{"compound": "Ni7AsP2", "space_group": "I4/mmm, No. 139", "method": "r2SCAN", "remark": "elastically unstable", "crystallographic density Dx [g/cm³]": 7.92}
{"compound": "Pd2PtSb4", "space_group": "C2/m, No. 12", "method": "r2SCAN", "remark": "metallic, and in good metals electrons carry most of the heat", "Pugh's ratio B/G": 2.71, "longitudinal elastic wave velocity (vl) [km/s]": 3.92, "shear-wave speed cs [km/s]": 1.95, "mean sound velocity vm [km/s]": 2.19, "T_Debye [K]": 232, "minimal lattice thermal conductivity (k_min) [W/mK]": 0.55}